Ba2O6SnZr in P4/mmm, no. 123 | r²SCAN | mean electron mass 0.33 m_e
CaO6PbTi2 in I-42m, no. 121 | PW91 (remark: doubtful) | mean electron mass 0.86 m_e
CuPt-ordered GaInP2 in R3m, no. 160, +3% (0001) biaxial strain | GLLB-SC | mean electron mass 0.12 m_e; vs experiment: GaInP2 (partially ordered, R3m): electron mass = 0.08 m_e (film, from linear shift of interface free-electron to acceptor line in GaAs/GaInP2 heterostructure, magneto-photoluminescence)
GeO6Si2 in C222, no. 21, +1.5% (001) biaxial strain | PBEsol (remark: doubtful: the differences between the cells may be largely numerical noise or rounding) | mean electron mass 0.53 m_e
Na2NbO6Ta in P4/mmm, no. 123 | PBEsol (remark: doubtful) | mean electron mass 0.40 m_e
Li2NbO6Ta in R-3, no. 148, +2% (0001) biaxial strain | mBJ | mean electron mass 0.78 m_e
GeHfO8SiZr in I-4, no. 82, uniaxially strained by +2.25% along [100], zero transverse strain | PBE (remark: doubtful) | mean electron mass 1.52 m_e
Ba3O9SrTa2 in P-3m1, no. 164, +1.6% (11-20) biaxial strain | r²SCAN | mean electron mass 0.68 m_e
alpha-Ga4GeO8 in C2/m, no. 12 | r²SCAN | mean electron mass 0.28 m_e
MoS2Te2W in Cm, no. 8, -0.75% (100) biaxial strain | r2SCAN+D3(BJ) | mean electron mass 0.55 m_e
CsAgF2 in R-3m | PBE+D3(BJ) | mean electron mass 0.46 m_e
palladium diphosphide in C2/c, no. 15, +1.5% (001) biaxial strain | r²SCAN | mean electron mass 0.25 m_e
Ni3Pd3Rb4S8 in C2, no. 5 | PBE (remark: doubtful) | mean electron mass 1.07 m_e
HfO8Si2Sn in Pmmm, no. 47 | mBJ | mean electron mass 0.39 m_e
Cd2SSe in P-4m2, no. 115, in the Hg2SSe lattice | revPBE | mean electron mass 0.08 m_e
MgZn4O5 in I-4m2, -3% biaxial strain in the (100) plane | LDA | mean electron mass 0.17 m_e
Al2LuO6Y in R32, no. 155, +2% biaxial strain parallel to (0001), zero out-of-plane strain | PBE | mean electron mass 0.44 m_e
AuI4Li in P21/c, no. 14, +1.5% biaxial strain parallel to (001), zero out-of-plane strain | PBE+D3(BJ) | mean electron mass 0.55 m_e
palladium thiophosphate in P-3m1, no. 164, under uniaxial strain of +3% in the [1-100] direction | rev-vdW-DF2 | mean electron mass 1.02 m_e
GePt2SiTi2 in R3m, no. 160, +1.6% (0001) biaxial strain | PBE | mean electron mass 0.58 m_e
AlAs3Ga2 in Cm, no. 8 | PBEsol | mean electron mass 0.05 m_e
33R-SiC in R3m, +0.5% uniaxial strain along [1-100] | PBE (remark: doubtful: the k-points may have missed a band edge, or a crossing of bands) | mean electron mass 0.50 m_e; vs experiment: unstrained SiC (phase not stated): electron mass = 0.6 m_e (mean value)
Cd6STe6Zn in Cm, no. 8, +1% biaxial strain parallel to (100), zero out-of-plane strain | PBE | mean electron mass 0.07 m_e
KO3Br in R3m, -1% biaxial strain in the (0001) plane | PBEsol+D3 (remark: doubtful: it relaxed to a cell whose proportions differ from the given one's by over 8%) | mean electron mass 0.53 m_e
c-hafnium oxide | PBE | mean electron mass 0.84 m_e
hexagonal cesium cadmium bromide, uniaxially strained by +1% along [0001], zero transverse strain | r²SCAN | mean electron mass 0.33 m_e
MgAl2HfO6 in P-3m1 | mBJ (remark: doubtful) | mean electron mass 3.45 m_e
PZT 50/50 in P4/mmm, no. 123, under 6 GPa pressure | r2SCAN+rVV10 (remark: doubtful) | mean electron mass 0.78 m_e
SrCaTi2O6 in I-42m, +4.5% shear strain between [100] and [001] | PBEsol+U | mean electron mass 0.97 m_e
S3Se5W4 in Pm, no. 6, +3.6% [010]/[001] shear strain | LDA (remark: doubtful) | mean electron mass 0.46 m_e
AlLa2O6Sc in Fm-3m, no. 225 | PBE | mean electron mass 0.60 m_e
lanthanum tantalate in P-4m2, no. 115, in the LuTaO4 lattice | LAK | mean electron mass 0.80 m_e